Q: What does transition-state theory on rev-vdW-DF2//r2SCAN+rVV10 (no better than guessing on published processes) give for the initial uptake of bis(cyclopentadienyl)ruthenium after the inhibitor trimethoxy(propyl)silane (100 Pa; a layer with a one-molecule gap in each cell wherever it stays) on bare TiN(100) compared with a-Si₃N₄ terminated by 4.3 NH₂ and 4.3 NH groups per nm² (at 10 Pa precursor) (remark: this method missed its lab check on sticking probabilities; first steps on ideal surfaces, not a film's selectivity; one patch of a glass that a learned potential made; the limits are for a further step that takes 1 s or no time; the slab has a lower form; this approach missed its lab check on selectivity)?
A: The lower limit of log10 of the uptake rate on TiN(100) over that on Si3N4 (150 °C) is 11.9, the lower limit of log10 of the uptake rate on TiN(100) over that on Si3N4 (250 °C) is 9.8, the lower limit of log10 of the uptake rate on TiN(100) over that on Si3N4 (350 °C) is 8.4, the upper limit of log10 of the uptake rate on TiN(100) over that on Si3N4 (150 °C) is 16.9, the upper limit of log10 of the uptake rate on TiN(100) over that on Si3N4 (250 °C) is 13.9 and the upper limit of log10 of the uptake rate on TiN(100) over that on Si3N4 (350 °C) is 11.8.